Computed values

amorphous HfO<sub>2</sub> film surface with an areal OH density of 6.7/nm², reaction [C6H6N]* + HfCp(OMe)3 → OMe* + [C6H6N]Hf(C5H5)(OMe)2 (HfCp(OMe)3 = (cyclopentadienyl)trimethoxohafnium) at a full inhibitor layer of aniline (bound by aniline + OH* → C6H6N* + H2O; 4.2 per nm²), less one molecule per cell,, slab cell with a surface area of 1.19 nm² / r²SCAN+rVV10 (remark: not checked against measurements; one patch of a glass that a learned potential made) / reaction energy from the separated reactants to the separated products: 0.23 eV